DFT results

EuCu4As2 [R-3m] by DFT (r2SCAN) → ε1 at 633 nm 9.0, imaginary part of the dielectric function at 633 nm 17
Ni-Ir-Zn compound NiIr5Zn6 [Cmmm] by DFT (r2SCAN) → ε1 at 633 nm -3.3, imaginary part of the dielectric function at 633 nm 12
La-Y-Bi compound LaY3Bi4 [Cmmm] by r2SCAN+rVV10 → ε1 at 633 nm 10, imaginary part of the dielectric function at 633 nm 13
Ti3MoAu [Cmcm] by DFT (r2SCAN) → ε1 at 633 nm -0.81, imaginary part of the dielectric function at 633 nm 33
NiSbP [P21/c] by DFT (r2SCAN) → ε1 at 633 nm 9.8, imaginary part of the dielectric function at 633 nm 34
Cu2PdSi (copper palladium silicide) [I-4m2] by DFT (r2SCAN) → ε1 at 633 nm -5.0, imaginary part of the dielectric function at 633 nm 10
Hf3Rh4Si4 [Immm] by DFT (r2SCAN) → ε1 at 633 nm 6.0, imaginary part of the dielectric function at 633 nm 22
Ti-Nb-Mn compound Ti3NbMn [C2/m] by DFT (r2SCAN) → ε1 at 633 nm 3.0, imaginary part of the dielectric function at 633 nm 29
Y-Ni-Pd compound Y3NiPd2 [P4/mmm] by DFT (r2SCAN) → ε1 at 633 nm -4.9, imaginary part of the dielectric function at 633 nm 9.6
Mg-Pt-Ga compound Mg2PtGa3 [P6_3/mmc] by DFT (r2SCAN) → ε1 at 633 nm -2.3, imaginary part of the dielectric function at 633 nm 38
Ba4SbOTe [Cmcm] by r2SCAN+rVV10 → ε1 at 633 nm 6.9, imaginary part of the dielectric function at 633 nm 1.5
Na-Pd-Au compound Na6PdAu2 [R-3m] by DFT (r2SCAN) → ε1 at 633 nm -7.8, imaginary part of the dielectric function at 633 nm 7.8
SrLa2MgCo [P4/mmm] by DFT (r2SCAN) → ε1 at 633 nm -4.2, imaginary part of the dielectric function at 633 nm 15
BaRhAs2 [Fmm2] by DFT (r2SCAN) → ε1 at 633 nm 6.3, imaginary part of the dielectric function at 633 nm 10
MgNi3B (magnesium nickel boride) [Pm-3m] by DFT (r2SCAN) → ε1 at 633 nm -8.2, imaginary part of the dielectric function at 633 nm 16
BaAu2AlSe4 [I222] by r2SCAN+rVV10 → ε1 at 633 nm 5.7, imaginary part of the dielectric function at 633 nm 2.1
KCu4As2 (potassium copper arsenide) [R-3m] by DFT (r2SCAN) → ε1 at 633 nm 7.6, imaginary part of the dielectric function at 633 nm 8.5
Mg-Pt compound Mg3Pt7 [C2/m] by DFT (r2SCAN) → ε1 at 633 nm -6.7, imaginary part of the dielectric function at 633 nm 21
MgNiRhSn [F-43m] by DFT (r2SCAN) → ε1 at 633 nm -0.78, imaginary part of the dielectric function at 633 nm 12
Cu2SnS3 (copper tin sulfide) [Imm2] by DFT (r2SCAN) → ε1 at 633 nm 6.0, imaginary part of the dielectric function at 633 nm 5.1
La-Ag-Zn compound La2AgZn6 [Fm-3m] by DFT (r2SCAN) → ε1 at 633 nm -15, imaginary part of the dielectric function at 633 nm 20
TaGe [Immm] by DFT (r2SCAN) → ε1 at 633 nm 5.3, imaginary part of the dielectric function at 633 nm 23
Ca-Ir-Pt-Sn compound Ca2IrPt3Sn4 [P-4m2] by DFT (r2SCAN) → ε1 at 633 nm -8.4, imaginary part of the dielectric function at 633 nm 17
Mg-Pd-Ga compound Mg2Pd2Ga [C2/c] by DFT (r2SCAN) → ε1 at 633 nm -10, imaginary part of the dielectric function at 633 nm 17
Ti5NbN6 (titanium niobium nitride) [C2/m] by DFT (r2SCAN) → ε1 at 633 nm -13, imaginary part of the dielectric function at 633 nm 3.2
Ca-Cu-Ga compound CaCu3Ga2 [P6/mmm] by DFT (r2SCAN) → ε1 at 633 nm -5.3, imaginary part of the dielectric function at 633 nm 13
BaSrSb [F-43m] by r2SCAN+rVV10 → ε1 at 633 nm 6.9, imaginary part of the dielectric function at 633 nm 1.9
Pd-Pt-Ag compound PdPt2Ag4 [R-3m] by DFT (r2SCAN) → ε1 at 633 nm -7.8, imaginary part of the dielectric function at 633 nm 15
Mg3PtIn3Ge2 (magnesium platinum indium germanide) [P-62m] by DFT (r2SCAN) → ε1 at 633 nm 0.47, imaginary part of the dielectric function at 633 nm 36
LaPtSb (lanthanum platinum antimonide) [P6_3/mmc] by r2SCAN+rVV10 → ε1 at 633 nm 3.2, imaginary part of the dielectric function at 633 nm 17
Y5TeS4 [C2/m] by DFT (r2SCAN) → ε1 at 633 nm -5.8, imaginary part of the dielectric function at 633 nm 3.7
Ti-Pd-Sn compound TiPd8Sn2 [C2/m] by DFT (r2SCAN) → ε1 at 633 nm -7.4, imaginary part of the dielectric function at 633 nm 33